Computed values

monoclinic Cd6S2SeTe3 (Cm), (001)-plane biaxial strain: +1%
functional: r2SCAN
longest Te–X distance (X = first-shell neighbor): 2.869 Å
out-of-plane strain normal to (001): -1.313 %